DFT results

compound	system	functional	remark	result
Mo(C2H4)F4(a) → MoF4(a) + C2H4(a) on the molybdenum (110) surface	-	optB88-vdW//rev-vdW-DF2	this method puts whole depositions too far uphill	surface reaction energy ΔE, each adsorbate in its own cell -0.50 eV
CCHCHCCHCHCHCO(a) → CHCHCHCCHCHC(a) + CO(a) on the rhodium (211) surface	-	rev-vdW-DF2	not checked against measurements	surface reaction energy ΔE, each adsorbate in its own cell -1.10 eV
the reaction Mo(N(CH3)2)* + H* → Mo* + HN(CH3)2* on Si-terminated tetragonal MoSi2(112)	-	r2SCAN+rVV10//rev-vdW-DF2	this method puts whole depositions too far uphill	surface reaction energy ΔE, each adsorbate in its own cell 0.74 eV
the reaction [CH3][N]1[Si]2[N]([CH3])[C]12[CH3]* → cyclo[C(CH3)N(CH3)SiN(CH3)]* on Ru(10-11)	-	r2SCAN+rVV10//rev-vdW-DF2	not checked against measurements; a bond is so stretched that an adsorbate may be little more than its pieces	surface reaction energy ΔE, each adsorbate in its own cell 0.00 eV
NH2/NH-terminated amorphous Si3N4 (4.3 NH2/nm², 4.3 NH/nm²)	reaction N-H* + Hf(MeCp)2Me2 → N-Hf(MeCp)2Me* + CH4 (Hf(MeCp)2Me2 = dimethylbis(methylcyclopentadienyl)hafnium) at a full inhibitor layer of acetic acid (bound by AcOH + NH2* → C2H3O2* + NH3; 4.3 per nm²), 1.16 nm² cell	r2SCAN+rVV10	not checked against measurements; a spectator ligand has slipped on or left its metal; its edge-sharing tetrahedra may be unusually reactive; one patch of a glass that a learned potential made; the slab has a lower form	reaction energy from the separated reactants to the adsorbed products 0.28 eV; reaction energy from the separated reactants to the separated products 0.08 eV
AlH2I* → AlHI* + H* on Al/Ir-terminated IrAl(110)	-	optB88-vdW//rev-vdW-DF2	this method puts whole depositions too far uphill; a bond is so stretched that an adsorbate may be little more than its pieces	surface reaction energy ΔE, each adsorbate in its own cell -0.27 eV
H transfer from Ir(acac)2* to the Ir(111) surface to give Ir(CH3C(O)CC(CH3)O)(acac)* + H*	acac: acetylacetonate	rev-vdW-DF2	this method puts whole depositions too far uphill	surface reaction energy ΔE, each adsorbate in its own cell -0.80 eV
dried amorphous SiO2 with 1.4 × 10¹⁴ free OH/cm² and strained, exposed surface Si	reaction HfCp(NMe2)3 → Hf(C5H5)(NMe2)2* + NMe2* (opening one of the surface's Si-O bonds; HfCp(NMe2)3 = (cyclopentadienyl)tris(dimethylamido)hafnium), 1.45 nm² cell	r2SCAN+rVV10	not checked against measurements; one patch of a glass that a learned potential made; the slab has a lower form	reaction energy from the separated reactants to the adsorbed products -3.85 eV
hydroxylated wz-ZnO(0001) with 5.6 bridging OH per nm²	reaction O-H* + O-GaEt2* → (O)2GaEt* + C2H6 (later ligand exchange; following O-H* + GaEt3 → O-GaEt2* + C2H6; the grafted Ga is bonded to one O and one OH of the surface), 1.08 nm² cell	HSE06-D3(BJ)//r2SCAN+rVV10	not checked against measurements; may be largely strain; the polar slab has an unscreened field	reaction energy with products at infinite separation 0.91 eV; energy of reaction to the adsorbed products (desorption not included) 0.55 eV; energy of desorption of the gaseous product 0.36 eV
surface reaction CH3CH(CH3)NC(CH3)NC(CH2)CH3* + O* ⟶ CH3CH(CH3)NC(CH3)NC(CH2)CH2* + OH* on the Cu(111) slab	-	optB88-vdW//rev-vdW-DF2	not checked against measurements	surface reaction energy ΔE, each adsorbate in its own cell -0.18 eV
bare (110) face of tungsten	reaction Ta(NMe2)5 → Ta(NMe2)4* + NMe2* (Ta(NMe2)5 = pentakis(dimethylamido)tantalum) at a full inhibitor layer of acetylacetone (enol) (bound by Hacac → C5H7O2* + ½ H2; 2.7 per nm²), less one molecule per cell,, 1.48 nm² cell	optB88-vdW//r2SCAN+rVV10	not checked against measurements; a product has no bond to the surface, and might desorb	reaction energy from the separated reactants to the adsorbed products -1.04 eV
a-GeO2	reaction Ge-O + H2O → Ge-OH + H-O of one molecule with one Ge-O bond, at one 1.75 Å bond picked for a low transition state, with the attacked Ge bonded to 4 O, and the leaving O to 2 Ge at an angle of 126° to the bond	rev-vdW-DF2 on r2SCAN+rVV10 geometries	the same calculation in r2SCAN+rVV10 missed its lab check on reaction energies; a learned potential made the glass	energy of the product minus that of the free molecule plus the empty glass -0.56 eV
dissociation of adsorbed CH3C(O)CHC(CH2)O into CH3C(O)CHCCH2* and O* on Si-terminated NiSi2(111)	-	RPBE//rev-vdW-DF2	not checked against measurements	surface reaction energy ΔE, each adsorbate in its own cell 0.12 eV
amorphous HfO2 with 6.7 OH per nm²	reaction [I]* + HfCp(NMe2)3 → NMe2* + [I]Hf(C5H5)(NMe2)2 (HfCp(NMe2)3 = (cyclopentadienyl)tris(dimethylamido)hafnium) at a full inhibitor layer of iodoethane (bound by EtI → C2H5* + I*; 1.7 per nm²), 1.19 nm² cell	ωB97M-V//r2SCAN+rVV10	not checked against measurements; one patch of a glass that a learned potential made	reaction energy from the separated reactants to the adsorbed products -1.02 eV
reaction Al(N(CH3)2)(dmap)* → Al(dmap)* + N(CH3)2* on Al/Ni-terminated NiAl(110)	dmap: 1-dimethylamino-2-propoxide	optB88-vdW//rev-vdW-DF2	this method puts whole depositions too far uphill	surface reaction energy ΔE, each adsorbate in its own cell 0.97 eV
bare (001) face of TiSi2 in the C54 structure (Strukturbericht notation)	reaction [C5H7O2]* + Hf(NMe2)4 → NMe2* + [C5H7O2]Hf(NMe2)3* (Hf(NMe2)4 = tetrakis(dimethylamido)hafnium) at a full inhibitor layer of acetylacetone (enol) (bound by Hacac → C5H7O2* + H*; 2.6 per nm²), 1.57 nm² cell	r2SCAN+rVV10	not checked against measurements; other bonds change too; the slab has a lower form	reaction energy from the separated reactants to the adsorbed products 0.43 eV
CH3N(CH)CCH2* → CH3N(CH)CCH* + H* on Al/Co-terminated CoAl(110)	-	r2SCAN+rVV10//rev-vdW-DF2	not checked against measurements; the slab's lower magnetic state isn't used	surface reaction energy ΔE, each adsorbate in its own cell -0.79 eV